Calculated properties

Ga4AlInN6 (space group R3, no. 146) by DD-RSH-CAM => calculated smallest direct gap 3.307 eV
ScSbSeTe2 (space group R3m, no. 160) by HSE06+D3(BJ) => calculated smallest direct gap 0.892 eV
Ag2HgSiSeTe3 (space group Cm) by r2SCAN => calculated smallest direct gap 0.448 eV
LaTaO4 (lanthanum tantalate) (space group Pbca, no. 61), -2.4% equibiaxial strain in (001) by HSE06 => calculated smallest direct gap 4.236 eV, hole mass (harmonic mean over directions) 0.983 m_e, energy relative to the unstrained cell 17.90 meV/atom, mean in-plane stress, positive in tension -8.825 GPa